Simulation summary

When AgLa2NiZn [P21/m] is calculated with r²SCAN, the field gradient Vzz (Zn) is -2.86 ×10²¹ V/m², the field gradient's asymmetry (Zn) is 0.60, the quadrupole coupling size (Zn) is 8.43 MHz and the highest NQR line (Zn) is 2.39 MHz.
We ran r2SCAN+U on C2Fe2O7 [P321] and found that its field gradient Vzz (C) is 2.71 ×10²¹ V/m² and its field gradient's asymmetry (C) is 0.05.
We ran r²SCAN on LiAc2RuO6 [P21/c] and found that its field gradient Vzz (Li) is -0.041 ×10²¹ V/m², its field gradient's asymmetry (Li) is 0.62, its quadrupole coupling size (Li) is 0.040 MHz, its highest NQR line (Li) is 0.021 MHz, its field gradient Vzz (Ac) is -13.8 ×10²¹ V/m² and its field gradient's asymmetry (Ac) is 0.35.
We ran r²SCAN on BaIrAl6 [P4/mmm] and found that its field gradient Vzz (Ba) is 6.96 ×10²¹ V/m², its field gradient's asymmetry (Ba) is 0.00, its quadrupole coupling size (Ba) is 39.7 MHz and its highest NQR line (Ba) is 19.9 MHz.
When LiGa(BO3)(OH)·H2O [Cc] is calculated with r2SCAN+rVV10, the field gradient Vzz (Li) is -0.072 ×10²¹ V/m², the field gradient's asymmetry (Li) is 0.14, the quadrupole coupling size (Li) is 0.070 MHz, the highest NQR line (Li) is 0.035 MHz, the field gradient Vzz (Ga) is -1.93 ×10²¹ V/m² and the field gradient's asymmetry (Ga) is 0.43.
We ran r²SCAN on Ca3Ag3SiP2 [P-62m] and found that its field gradient Vzz (Si) is 3.97 ×10²¹ V/m², its field gradient's asymmetry (Si) is 0.00, its field gradient Vzz (P) is -6.09 ×10²¹ V/m² and its field gradient's asymmetry (P) is 0.00.
We ran r²SCAN on La2Na3S6U [C2/m] and found that its field gradient Vzz (La) is 4.85 ×10²¹ V/m², its field gradient's asymmetry (La) is 0.15, its quadrupole coupling size (La) is 24.2 MHz and its highest NQR line (La) is 5.17 MHz.
We ran r²SCAN on AsCd2La2O2P [P4mm] and found that its field gradient Vzz (Cd) is -2.12 ×10²¹ V/m², its field gradient's asymmetry (Cd) is 0.56, its field gradient Vzz (As) is 6.27 ×10²¹ V/m², its field gradient's asymmetry (As) is 0.00, its quadrupole coupling size (As) is 47.1 MHz and its highest NQR line (As) is 23.6 MHz.